First-principles data

r²SCAN molecular dynamics predicts that the recoil ejection of SiF3 from the surface of Si(111), with one H on each top Si atom, then modified (added HF: 5.2 per nm²) (kick along the outward normal to the group SiF3 as a whole, which has 1 Si-Si bond to the surface and whose Si lies 1.13 Å below the highest atom, 1.15 nm² cell at 0 K, one trajectory after a recoil of 6.271 eV) has a maximum attractive force on the departing SiF3 of 2.21 eV/Å, an upward displacement of the SiF3 at maximum restoring force of 2.55 angstrom, an off-normal angle of the SiF3(SiH2) trajectory as it gets clear of the surface of 52 °, an in-plane centre-of-mass kinetic energy of the SiF3(SiH2) group as it comes free of 0.54 eV, an internal kinetic energy E_kin,int of SiF3(SiH2) on clearing the surface of 0.46 eV and a total kinetic energy of the slab atoms at the moment the SiF3(SiH2) comes clear of 0.49 eV.